Compound & Space group & Method & Permittivity at 633 nm (ε1) & Permittivity at 633 nm (ε2) \\
\hline
ordered W$_{0.2}$Mo$_{0.8}$ & C2/m, no. 12 & r²SCAN & 4.3 & 31 \\
Nb6Mn5Ru & Immm & r²SCAN & 19 & 46 \\